crystal, space group, functional, net magnetic moment μ [Bohr magnetons per atom], experiment
GdCl₃, No. 63, r²SCAN+rVV10, 1.8, GdCl3 (P63/m): saturation moment per atom = 1.75 μB
Y₃CoBi, No. 11, r²SCAN+rVV10, 0.4, -
Ce3AmO8, R-3m, r2SCAN, 0.4, -
RbMnScTe₃, No. 63, r²SCAN+rVV10, 0.0, -
Rb₄PbPa₃O₁₂, No. 229, r2SCAN, 0.0, -
CeNi₂As₂, No. 139, r2SCAN, 0.0, -
UOI3, C2/m, r²SCAN+rVV10, 0.0, -
FeRu₂(CO)₆Cl₆·8H₂O, No. 2, r²SCAN+U+rVV10, 0.1, -
LaHfCo₁₀, No. 47, r2SCAN, 1.2, -
V₁₂Al₃Ge, No. 47, r2SCAN, 0.0, -
Hf₅CrRu₄, No. 51, r2SCAN, 0.0, -
C₉H₆CoN₆O₂, No. 12, r²SCAN+rVV10, 0.1, -